Simulation summary

formula & symmetry & system & functional & result \\
\hline
WTi3Si4 & Pmm2, no. 25 & - & r2SCAN+rVV10 & density of states within about 0.4 eV of the Fermi level 0.501 states/eV per atom \\
Si2CGe(010) & Cm, no. 8 & film thickness 5.1 Å & PET-OMat-S (machine-learned potential) & surface energy 1.14 J/m² \\
Sc3CuS3Se2 & P-62m & - & MACE-MPA-0 (machine-learned potential) & volume 30.0 Å³ per atom \\
Ca4SiGe(101) & P4/mmm, no. 123 & film thickness 4.1 Å & SevenNet-0+D3(BJ) (machine-learned potential) & surface energy 0.61 J/m² \\